{"formula": "Ta6As5P", "sg": "P-62m", "xc": "DFT-HSE06", "cell volume per atom [Å3/atom]": 17}
{"formula": "Nb2VMn3Al6", "sg": "Imm2", "xc": "MACE-MPA-0 (machine-learned potential)", "polycrystalline transverse sound velocity [km s⁻¹]": 2.761, "Debye temperature (elastic) [K]": 386.5}
{"formula": "LaMg6Al2", "sg": "P4/mmm", "xc": "PBEsol+D3(BJ)", "cell volume per atom [Å3/atom]": 22}
{"formula": "TiFeCoSi", "sg": "F-43m", "xc": "MS-B86bl", "density of states N(E) averaged over approximately E_F ± 0.2 eV [states/eV per atom]": 0.431, "avg. Fermi velocity v_F [10⁵ m/s]": 2.623, "near-E_F spin polarization [%]": 100, "maximum local spin moment [μB]": 0.693}
{"formula": "Zr2CoSi2", "sg": "C2/m", "xc": "MS-PBEl", "density of states N(E) averaged over approximately E_F ± 0.2 eV [states/eV per atom]": 0.686}
{"formula": "SrAl2Bi2", "sg": "P63/mmc", "xc": "DFT-PBEsol", "remark": "without LO-TO splitting", "highest optical phonon frequency at Γ [1/cm]": 382}
{"formula": "ordered Cd0.5Zn0.5Se", "sg": "Pmc21", "xc": "DFT-HSE06", "unit-cell parameter a [Å]": 4.165, "b lattice parameter [Å]": 7.274, "unit-cell parameter c [Å]": 6.852, "mass per unit volume [g/cc]": 5.371, "average nearest-neighbor distance ⟨d_NN⟩ [Å]": 2.517}
{"formula": "RbPN2", "sg": "Fd-3m", "xc": "HSE06+BSE", "n(589 nm) with excitonic effects": 2.119}
{"formula": "Mg2VN3", "sg": "C2/c", "xc": "DFT-r2SCAN", "average nearest-neighbor distance at the 5-coordinate V site [Å]": 1.933}
{"formula": "ordered Hg0.375Cd0.625S", "sg": "R3m", "xc": "AM05", "remark": "doubtful: it includes the strain energy of another functional's geometry", "formation enthalpy [eV per atom]": -0.4}
{"formula": "B1 zinc sulfide", "lab value": "ZnS (zincblende, F-43m): band gap = 3.54 eV (300 K, direct)", "xc": "HISS", "computed smallest valence-to-conduction band gap at the same k-point [eV]": 3.980}
{"formula": "In4GaP4Sb", "sg": "Imm2", "xc": "N12-SX", "computed smallest valence-to-conduction band gap at the same k-point [eV]": 0.953}
{"formula": "Sr2Mg2SiGe", "sg": "P4mm", "xc": "optB88-vdW", "cell volume per atom [Å3/atom]": 26}
{"formula": "AgPtCu4", "sg": "F-43m", "xc": "DFT-PBEsol", "formation enthalpy [eV per atom]": 0.0}
{"formula": "Zn3BiClI2", "sg": "Pm", "xc": "r²SCAN+D4+SOC", "orientationally averaged effective hole mass (harmonic average) [m₀]": 0.160}
{"formula": "PdCu2", "sg": "I4/mmm", "xc": "DFT-r2SCAN", "product of resistivity and electron mean free path in the ab plane [10⁻¹⁶ Ω m²]": 10.77, "c-axis resistivity scaling figure of merit (ρ_0λ) [10⁻¹⁶ Ω m²]": 8.913}
{"formula": "CaGeF6", "sg": "Fm-3m", "xc": "DFT (LDA)", "shear modulus (VRH average) [GPa]": 26.97, "VRH-averaged elastic modulus E [GPa]": 72.22, "C11 [GPa]": 198.0, "C12 [GPa]": 13.09, "C44 [GPa]": 7.79}
{"formula": "Ti2AlC", "sg": "R3m", "lab value": "Ti2AlC (211 MAX phase, P63/mmc): density = 4.1 g/cm³", "xc": "DFT-r2SCAN", "unit-cell parameter a [Å]": 3.049, "unit-cell parameter c [Å]": 20.67, "mass per unit volume [g/cc]": 4.035, "average nearest-neighbor distance ⟨d_NN⟩ [Å]": 2.297}
{"formula": "WTaRuNi", "sg": "Pmmm", "xc": "PET-OMat-S (machine-learned potential)", "shear modulus (VRH average) [GPa]": 77.71, "VRH-averaged elastic modulus E [GPa]": 211.2, "Voigt-Reuss-Hill Poisson ratio ν_VRH": 0.358, "aggregate compressional wave velocity V_P [km s⁻¹]": 4.866, "polycrystalline transverse sound velocity [km s⁻¹]": 2.285, "Debye temperature (elastic) [K]": 313.1}
{"formula": "BaSrZrS4", "sg": "P21/m", "xc": "DFT-r2SCAN", "orientationally averaged effective hole mass (harmonic average) [m₀]": 1.414}
{"formula": "In3GaAl2P6", "sg": "P-4m2", "xc": "PET-OMAD-S+D3(BJ) (machine-learned potential)", "cell volume per atom [Å3/atom]": 22}
{"formula": "HfNi5", "sg": "Cmmm", "xc": "DFT-HSE06", "formation enthalpy [eV per atom]": -0.2}
{"formula": "La5In", "sg": "P4/mmm", "xc": "DFT-r2SCAN", "remark": "without LO-TO splitting", "highest optical phonon frequency at Γ [1/cm]": 108}
{"formula": "VPd2Ag", "sg": "P4/mmm", "xc": "PET-OMAD-S (machine-learned potential)", "minimum optical phonon frequency ω_min at the Γ point (imaginary modes negative) [1/cm]": 96.57}
{"formula": "Ge3Se4O2", "sg": "P1", "case": "-2.4% biaxial strain in the (010) plane", "xc": "GW (G0W0 from r²SCAN)", "computed band gap [eV]": 2.6}
{"formula": "Ga3AlN3As", "sg": "Pm", "xc": "DFT-HSE06", "formation enthalpy [eV per atom]": -0.4}
{"formula": "ordered In0.75Ga0.25", "sg": "Pm-3m", "xc": "DFT-PBEsol", "formation enthalpy [eV per atom]": 0.0}
{"formula": "Zr2PtH2", "sg": "I4/mmm", "xc": "DFT-PBEsol", "remark": "without LO-TO splitting", "highest optical phonon frequency at Γ [1/cm]": 1149}
{"formula": "In2Al3P4Sb", "sg": "R3m", "xc": "DFT-r2SCAN", "orientationally averaged effective hole mass (harmonic average) [m₀]": 0.288}
{"formula": "Al3P2As", "sg": "P-4m2", "case": "at p = 4 GPa", "xc": "TASK", "computed smallest valence-to-conduction band gap at the same k-point [eV]": 2.212}
{"formula": "Al5N2P2As", "sg": "R3m", "case": "uniaxially strained by -3% along [1-100], zero transverse strain", "xc": "DFT-PBEsol", "density of states N(E) averaged over approximately E_F ± 0.2 eV [states/eV per atom]": 0.092, "E(ε) − E(0) [meV per atom]": 7.132, "applied uniaxial stress (σ > 0 for tension) [GPa]": -4.729}
{"formula": "InGa4N2As3", "sg": "R3m", "xc": "PET-OMat-S (machine-learned potential)", "minimum optical phonon frequency ω_min at the Γ point (imaginary modes negative) [1/cm]": 40.05}